Calculated properties

Formula; Space group; Case; Method; Result
BeGeP2; I-42d; +3% uniaxial strain along [001], other dimensions held; RPBE; "ΔE vs. the undeformed cell 7.082 meV/atom; uniaxial normal stress (compression negative) 4.239 GPa"
RbAu; Pm-3m; -4.5% biaxial strain in the (001) plane; revPBE; "ΔE vs. the undeformed cell 12.14 meV/atom; avg. in-plane stress (+ = tension) -1.227 GPa"
GeSi5N8; Pm; -3% biaxial strain in the (010) plane, other dimensions held; GFN1-xTB (tight binding); electron band mass 0.80 m_0
Pb2Ga2Te5; P-3m1; -; DFT-LDA; volume 28.5 Å³ per atom
ordered Hf0.5Zr0.5N; P-6m2; -; DFT-LDA; "density of states within about 0.2 eV of the Fermi energy 0.258 states/eV per atom; average electron speed at the Fermi level 4.804 10⁵ m/s"
Ba2MnFeO6; P4/mmm; -2.4% axial strain along [100] at fixed cross-section; GGA-PBEsol; calculated E_gap 0.00 eV
LaYO3; C2/m; -; SevenNet-0 (machine-learned potential); volume 15.3 Å³ per atom
MgAu2SiS4; -; 2D form; r2SCAN meta-GGA; CBM depth below vacuum 3.31 eV